Calculated properties

Within r²SCAN, Pd₇ZnP₂Te₂ [I4/mmm] is found to have a V/N of 18.1 Å^3/atom.
La₄Mg₇Sn₆ [C2/m] was studied in r²SCAN, where its V/N equals 27.6 Å^3/atom.
Within r²SCAN, HfZr₂Bi [I4̄] is found to have a V/N of 23.8 Å^3/atom.
CaCuP2 [Fmm2] was studied in r²SCAN, where its V/N equals 17.9 Å^3/atom.
Na₃NpCl₆ [R3̄] was studied in r2SCAN+rVV10, where its V/N equals 27.1 Å^3/atom.
Within r2SCAN+rVV10, C11H14Cl3NO6 [P21] is found to have a V/N of 10.1 Å^3/atom.
Within r²SCAN, FeCr₂SeS₃ [Imm2] is found to have a V/N of 18.4 Å^3/atom.
Ca₃Ir₂Zn₃ [Cmcm] was studied in r²SCAN, where its V/N equals 21.3 Å^3/atom.